DFT results

With HSE06 hybrid DFT, we obtain for Si replacing Hf near the interface of an amorphous HfO$_{2}$ layer on amorphous InGaZnO$_{4}$ (2.5 Å into the amorphous HfO2 from interface 2, at a site bonded to 6 O) (remark: one site in one model; includes a wider rearrangement of the stack; this method missed its lab check; includes rebonding) a configuration-coordinate difference ΔQ between the +2 and 0 charge states of 14.0 amu^½ Å.

Calculations on Os$_{i}$ in silicon-I (charge 0, spin 1, about Td symmetry, nucleus: Si with 4 Si at 2.35 to 2.36 Å, 8.17 Å from the atom with the most spin, mean of 12 alike) with r²SCAN on HSE06 geometries (remark: the isotropic part lacks core polarization) yield an isotropic ²⁹Si hyperfine parameter A$_{iso}$ of -1.76 MHz and a ²⁹Si anisotropic hyperfine parameter b (with A∥ = a + 2b) of -0.20 MHz.

Calculations on the gas-phase dissociative electron attachment e⁻ + Rh(MeCp)(C2H4) → Rh(C2H4)⁻ + MeCp with B2GP-PLYP-D3(BJ)//ωB97X-D3(BJ) (remark: not checked against measurements) yield a minimum energy thermochemically required for the reaction at 0 K of 3.26 eV.

Calculations on an O atom (bonded to 2 In and 1 Ga; 3.57 Å from the defect) at an O vacancy (charge 0; the missing O was bonded to 3 In; nearest metals In at 1.8 Å, In at 1.9 Å, In at 2.3 Å, Ga at 3.2 Å and Zn at 3.6 Å) in amorphous InGaZnO4 of low density (4.75 g/cm³) with HSE06 on r²SCAN geometries (remark: such values missed their lab check; a learned potential made the glass) yield a ¹⁷O C_Q of 5.44 MHz.